- KLi6BiO6 (space group R-3m), n-type conduction: HSE06 + SOC thermopower at 900 K for a doping level of 1e+18 cm⁻³ -557 μV/K, thermopower at 900 K for a doping level of 1e+19 cm⁻³ -360 μV/K, thermopower at 900 K for a doping level of 1e+20 cm⁻³ -175 μV/K
- Ge5Si11 (space group P1): r2SCAN + SOC (remark: The undoped crystal's own electrons and holes change the coefficient by 10 μV/K or more up to 10¹⁹ per cm³ at 900 K, and the second set's often at heavier doping and lower temperature too. Those values hang on the gap, and on giving electrons and holes the same relaxation time. r2SCAN usually makes a gap too narrow. HSE06 gives these bands a gap of 1.03 eV) electrical conductivity per relaxation time σ/τ of the undoped material in its most conductive direction at 600 K 0.011 ×10¹⁸ per Ω m s, electrical conductivity per relaxation time σ/τ of the undoped material in its most conductive direction at 900 K 0.21 ×10¹⁸ per Ω m s, second-largest eigenvalue of the σ/τ tensor at zero doping and 600 K 0.010 ×10¹⁸ per Ω m s, second-largest eigenvalue of the σ/τ tensor at zero doping and 900 K 0.20 ×10¹⁸ per Ω m s, undoped σ/τ along the least conducting axis at 600 K 0.010 ×10¹⁸ per Ω m s, undoped σ/τ along the least conducting axis at 900 K 0.19 ×10¹⁸ per Ω m s
- NiGeO3 (space group R-3): r2SCAN+U (remark: without LO-TO splitting) top zone-centre optical mode 707 cm-1
- AgBS2 (space group I-42d), T/K = 300: r2SCAN 50% thermal conductivity accumulation frequency 54 cm-1, 90% thermal conductivity accumulation frequency 317 cm-1
- NaCl-type yttrium antimonide, n-type conduction: HSE06 + SOC thermopower at 600 K for a doping level of 1e+18 cm⁻³ -16 μV/K, thermopower at 600 K for a doping level of 1e+19 cm⁻³ -16 μV/K, thermopower at 600 K for a doping level of 1e+20 cm⁻³ -17 μV/K, thermopower at 600 K for a doping level of 1e+21 cm⁻³ -20 μV/K
- NbRhSn half-Heusler: r2SCAN square root of the per-axis mean-square displacement (MSD) of Nb at 298 K 0.061 angstrom, square root of the per-axis mean-square displacement (MSD) of Rh at 298 K 0.063 angstrom, square root of the per-axis mean-square displacement (MSD) of Sn at 298 K 0.066 angstrom
- lutetium nitride (space group Fm-3m), T/K = 600: r2SCAN median MFP of heat-carrying phonons 17 nm, median group speed of heat-conducting phonon modes 2.9 km/s, median lifetime of heat-carrying phonons 7.1 ps
- Ca2MgBi2 (space group Cmc21): r2SCAN + SOC (remark: The undoped crystal's own electrons and holes change the coefficient by 10 μV/K or more up to 10¹⁸ per cm³ at 300 K, up to 10¹⁹ at 600 K and up to 10¹⁹ at 900 K, and the second set's often at heavier doping and lower temperature too. Those values, of which some even have their sign reversed, hang on the gap, and on giving electrons and holes the same relaxation time. r2SCAN usually makes a gap too narrow. HSE06 gives these bands a gap of 0.20 eV) σ/τ at zero doping and T = 300 K 0.058 ×10¹⁸ per Ω m s, σ/τ at zero doping and T = 600 K 0.60 ×10¹⁸ per Ω m s, σ/τ at zero doping and T = 900 K 1.6 ×10¹⁸ per Ω m s
- TiSn3O8 (space group Immm), T/K = 300: r2SCAN κL,a 26 W/m·K, phonon thermal conductivity along b 20 W/m·K, κL along c 18 W/m·K
- NaVO2F2 (space group P21), T/K = 300: r2SCAN frequency at which the normalised accumulated lattice thermal conductivity for 100 nm crystallites reaches 50% 107 cm-1, frequency at which the normalised accumulated lattice thermal conductivity for 100 nm crystallites reaches 90% 703 cm-1
- Ga2Al2GeO8 (space group C2/m): r2SCAN position of the strongest infrared absorption band 425 cm-1, integrated molar absorption coefficient of the strongest IR band 1967 km/mol, total intensity of the IR-active modes 9362 km/mol, wavenumber of the highest-lying longitudinal polar phonon 851 cm-1
- perovskite calcium hafnium sulfide, T/K = 600: r2SCAN 50% thermal conductivity accumulation frequency 44 cm-1, 90% thermal conductivity accumulation frequency 133 cm-1